PBEsol run on tetragonal HfZr₂NbN₄ (space group P4/mmm, #123), substitutional Na impurity at the Zr site, 1-in-8 replacement (remark: doubtful) finished: substitution energy = 2.63 eV
rev-vdW-DF2 run on tetragonal BaAuSn₃ (space group I4mm, #107), substitutional Cd impurity at the Au site, 1-in-5 replacement finished: density of states within about 0.4 eV of the Fermi level = 0.336 states/eV per atom
rMS-RPBEl run on tetragonal CoPdNi₂ (space group I-4m2, #119), (1 0 0) slab, 7.1 Å thick finished: calculated band gap = 0.00 eV
PBEsol run on α-Zr₂N₂S, substitutional O impurity at the N site, 1-in-12 replacement (remark: doubtful) finished: substitution energy = -2.32 eV
evGW@r2SCAN run on tetragonal ordered AlAs₀.₇₅Sb₀.₂₅ (space group I-42m, #121) finished: calculated widest gap near the Fermi level = 1.884 eV, calculated gap between filled and empty levels = 1.884 eV
r2SCAN+D3(BJ) run on monoclinic In₇GaSe₇S (space group Pm, #6), neutral In vacancy (site 5 of 7), supercell of 32 atoms finished: calculated widest gap near the Fermi level = 0.759 eV, calculated gap between filled and empty levels = 0.000 eV
BEEF-vdW run on tetragonal Ni₃Fe (space group P4/mmm, #123), (1 1 0) slab, 5.2 Å thick finished: density of states within about 0.2 eV of the Fermi level = 1.283 states/eV per atom, spin polarisation near the Fermi level = -72.03 %, largest spin moment on one atom = 2.975 μB
rev-vdW-DF2 run on tetragonal Ti₄NbGe₃ (space group I4/mcm, #140), (1 0 1) slab, 11.3 Å thick finished: density of states within about 0.2 eV of the Fermi level = 0.993 states/eV per atom
BEEF-vdW run on tetragonal ReGa₃ (space group P4₂/mnm, #136), (1 0 0) slab, 16.2 Å thick finished: work function = 4.50 eV
DD-PBE0 run on rhombohedral InAl₃P₃As (space group R3m, #160), neutral In on the P site (next to 1 Al and 3 In), supercell of 32 atoms (remark: doubtful) finished: net spin moment of the cell = 0.500 μB, largest spin moment on one atom = 0.087 μB
SOGGA run on tetragonal Fe₂Ge₃ (space group P-4c2, #116), substitutional Si impurity at the Ge site (5-fold site), 1-in-24 replacement (remark: doubtful: it includes the strain energy of another functional's geometry) finished: substitution energy = -0.51 eV
r2SCAN run on orthorhombic Cs₂Te₃ (space group Cmc2₁, #36), (1 1 0) slab, 20.6 Å thick finished: surface energy = 0.15 J/m²